| Formula | Method | Average linear thermal expansion coefficient at 300 K (HSE06, full QHA) [ppm/K] |
|---|---|---|
| B2 ScIr | fully quasi-harmonic phonons in HSE06 (with r2SCAN's k-mesh correction) | 7.2 |